Simulation summary

crystal  space group  case  theory  remark  surface energy σ [J/m²]
cubic Sc₂RuNi (110)  Fm3̄m, cubic  d_slab = 6.7 Å  HSE  doubtful: it includes the strain energy of another functional's geometry  1.88
tetragonal PtGaAl₄ (110)  I4₁/amd, tetragonal  d_slab = 6.3 Å  r2SCAN+SOC  -  1.35